DFT results

YAu₂Sb (R3m, rhombohedral) was studied in r2SCAN, where its wavelength of the dip in reflectivity equals 410 nm and its reflectivity at the dip equals 47 %.
Y₄Bi₃P (Cmmm, orthorhombic) was studied in r2SCAN+rVV10, where its wavelength of the dip in reflectivity equals 510 nm and its reflectivity at the dip equals 35 %.
Within r2SCAN, SrPd3P (P4/nmm) is found to have a wavelength of the dip in reflectivity of 410 nm and a reflectivity at the dip of 41 %.
Hf2AuC (P63/mmc) was studied in r2SCAN, where its wavelength of the dip in reflectivity equals 520 nm and its reflectivity at the dip equals 35 %.
Within r2SCAN, Ca₂NiIrZn (Imm2, orthorhombic) is found to have a wavelength of the dip in reflectivity of 430 nm and a reflectivity at the dip of 45 %.
La₆As₃TeSe₂ (C2/m, monoclinic) was studied in r2SCAN+rVV10, where its wavelength of the dip in reflectivity equals 420 nm and its reflectivity at the dip equals 25 %.
Within r2SCAN, HfAgIn₂ (P4/mmm, tetragonal) is found to have a wavelength of the dip in reflectivity of 500 nm and a reflectivity at the dip of 54 %.
Within r2SCAN, Y₂AsSe (I4₁/amd, tetragonal) is found to have a wavelength of the dip in reflectivity of 680 nm and a reflectivity at the dip of 4 %.
Within r2SCAN, AuInGa (F4̄3m, cubic) is found to have a wavelength of the dip in reflectivity of 670 nm and a reflectivity at the dip of 57 %.
Within r2SCAN, VCrB (Pnma, orthorhombic) is found to have a wavelength of the dip in reflectivity of 500 nm and a reflectivity at the dip of 54 %.
Mg4Ru (I4/m) was studied in r2SCAN, where its wavelength of the dip in reflectivity equals 570 nm and its reflectivity at the dip equals 46 %.
Within r2SCAN, Sc₃CuAl₃Sn₂ (P6̄2m, hexagonal) is found to have a wavelength of the dip in reflectivity of 460 nm and a reflectivity at the dip of 48 %.